According to SevenNet-l3i5 (machine-learned potential), MnZnP₂O₇ [C2] has a lowest q = 0 optical phonon frequency ν_opt (minus sign if imaginary) of 91.16 cm-1.

At the DFT-r2SCAN level, Ta₂Pb [Cmcm] shows a lowest q = 0 optical phonon frequency ν_opt (minus sign if imaginary) of 67.14 cm-1.

At the DFT-r2SCAN level, Ru₂CuPtO₈ [Immm] (-1.5% biaxial strain in the (100) plane, other dimensions held) shows a lowest q = 0 optical phonon frequency ν_opt (minus sign if imaginary) of -56.51 cm-1.

According to DFT-r2SCAN, InGaSb₂ [Pmc2₁] has a lowest q = 0 optical phonon frequency ν_opt (minus sign if imaginary) of 33.40 cm-1, a Tr(κL)/3 at 300 K of 12.84 W/mK and a κl,avg (300 K, no isotope scattering) of 12.94 W/mK. As measured, Ga0.5In0.5Sb (alloy, F-43m) has a thermal conductivity of 0.053 W/(cm K), or 5.3 W/(m K) (polycrystal, 300 K).

At the EAM (force field) level, AgTaPt₂ [Pmm2] shows a lowest q = 0 optical phonon frequency ν_opt (minus sign if imaginary) of 27.72 cm-1.

According to DFT-PBEsol, PdAu₂Zn₂ [R3̄m] (-0.5% biaxial strain in the (0001) plane) has a lowest q = 0 optical phonon frequency ν_opt (minus sign if imaginary) of 98.36 cm-1.

According to DFT-r2SCAN, Rb₄SeTe [R3̄m] (-3.6% biaxial strain in the (11-20) plane) has a lowest q = 0 optical phonon frequency ν_opt (minus sign if imaginary) of 31.94 cm-1, an average ε∞ of 3.195 and a direction-averaged n(0) of 1.788.

At the DFT-r2SCAN level, SiO₂ [Cc] (+0.8% biaxial strain in the (010) plane) shows a lowest q = 0 optical phonon frequency ν_opt (minus sign if imaginary) of 39.80 cm-1, an average ε∞ of 2.125 and a direction-averaged n(0) of 1.458. In experiments on unstrained SiO2 (amorphous), the electronic permittivity is 2.15 (high-frequency dielectric constant). In experiments on unstrained SiO2 (tridymite, Cc), the refractive index is 1.47 (at 589 nm, average over directions).

At the DFT (LDA) level, Pb₃SnS₄ [R3̄m] shows a lowest q = 0 optical phonon frequency ν_opt (minus sign if imaginary) of 40.55 cm-1.

According to DFT-r2SCAN, Ca₄N₂ClI [P6̄m2] (-1% uniaxial strain along [11-20]) has a lowest q = 0 optical phonon frequency ν_opt (minus sign if imaginary) of 63.46 cm-1.

According to Stillinger-Weber (force field), Cd₃HgTe₄ [R3m] (at 0.5 GPa) has a lowest q = 0 optical phonon frequency ν_opt (minus sign if imaginary) of 31.59 cm-1.

According to DFT-r2SCAN, MgWN₂ [P6₃mc] has a lowest q = 0 optical phonon frequency ν_opt (minus sign if imaginary) of -65.28 cm-1.

At the MACE-MPA-0 (machine-learned potential) level, 8H-SiC shows a lowest q = 0 optical phonon frequency ν_opt (minus sign if imaginary) of 104.0 cm-1.

At the DFT-r2SCAN level, Ba₂WO₅ [Pnma] shows a lowest q = 0 optical phonon frequency ν_opt (minus sign if imaginary) of 36.43 cm-1, an average ε∞ of 4.221 and a direction-averaged n(0) of 2.054.

According to DFT-PBEsol, GeSi₇ [Amm2] has a lowest q = 0 optical phonon frequency ν_opt (minus sign if imaginary) of 84.89 cm-1, a Tr(κL)/3 at 300 K of 56.70 W/mK and a κl,avg (300 K, no isotope scattering) of 61.75 W/mK.

At the SevenNet-0 (machine-learned potential) level, In₂Al₃As₂Sb₃ [R3m] shows a lowest q = 0 optical phonon frequency ν_opt (minus sign if imaginary) of 31.23 cm-1.

At the DFT-HSE06 level, MgTiPtPd [F4̄3m] shows a lowest q = 0 optical phonon frequency ν_opt (minus sign if imaginary) of 87.27 cm-1.

At the PET-OMat-S (machine-learned potential) level, CaCdO₂ [P4/mmm] shows a lowest q = 0 optical phonon frequency ν_opt (minus sign if imaginary) of 123.6 cm-1.

According to DFT-HSE06, Rb₄Na₂PAs [P6̄m2] has a lowest q = 0 optical phonon frequency ν_opt (minus sign if imaginary) of 47.27 cm-1.

According to DFT-r2SCAN, HfTiMoCo [P4mm] has a lowest q = 0 optical phonon frequency ν_opt (minus sign if imaginary) of 109.3 cm-1.

According to rigid-ion Morse (force field), tetragonal GeO₂ (+3% shear strain between [001] and [100]) has a lowest q = 0 optical phonon frequency ν_opt (minus sign if imaginary) of 213.0 cm-1.

At the PET-MAD-S 1.6 (machine-learned potential) level, Ga₄AlN₂Sb₃ [R3m] shows a lowest q = 0 optical phonon frequency ν_opt (minus sign if imaginary) of 32.29 cm-1.

At the DFT (LDA) level, PdGaAl [F4̄3m] shows a lowest q = 0 optical phonon frequency ν_opt (minus sign if imaginary) of 184.2 cm-1.

According to DFT-PBEsol, NiRuAl₂ [I4̄m2] has a lowest q = 0 optical phonon frequency ν_opt (minus sign if imaginary) of 160.7 cm-1.

At the DFT-PBEsol level, BaSr₃Pd [I4mm] shows a lowest q = 0 optical phonon frequency ν_opt (minus sign if imaginary) of 55.23 cm-1.

At the MACE-MPA-0 (machine-learned potential) level, SrZn4S5 [C2/m] shows a lowest q = 0 optical phonon frequency ν_opt (minus sign if imaginary) of -97.68 cm-1.

At the DFT-r2SCAN level, Cs₄GaI₅ [I4] shows a lowest q = 0 optical phonon frequency ν_opt (minus sign if imaginary) of 17.74 cm-1, an average ε∞ of 2.986, a direction-averaged n(0) of 1.728 and a birefringence n∥ − n⊥ relative to the optic axis of -0.031.

At the MACE-MPA-0 (machine-learned potential) level, Mo₂CSi [Pmn2₁] shows a lowest q = 0 optical phonon frequency ν_opt (minus sign if imaginary) of 85.25 cm-1.

According to DFT-PBEsol, Ba₄NiZn [P4/mmm] has a lowest q = 0 optical phonon frequency ν_opt (minus sign if imaginary) of 23.51 cm-1.

At the r²SCAN+D4 level, Na₂LaBiS₄ [P2/m] (+1.5% uniaxial strain along [100]) shows a lowest q = 0 optical phonon frequency ν_opt (minus sign if imaginary) of 44.26 cm-1, an average ε∞ of 5.956 and a direction-averaged n(0) of 2.440.

At the PET-OMat-S (machine-learned potential) level, BaRh2Cd [R-3m] shows a lowest q = 0 optical phonon frequency ν_opt (minus sign if imaginary) of 29.77 cm-1.

According to DFT-r2SCAN, InAlPAs [R3m] (-0.5% biaxial strain in the (0001) plane) has a lowest q = 0 optical phonon frequency ν_opt (minus sign if imaginary) of 64.67 cm-1, a Tr(κL)/3 at 300 K of 38.63 W/mK, an in-plane (⊥ c) lattice thermal conductivity at 300 K of 40.74 W/mK, a lattice thermal conductivity parallel to c (300 K) of 34.39 W/mK and a κl,avg (300 K, no isotope scattering) of 38.73 W/mK.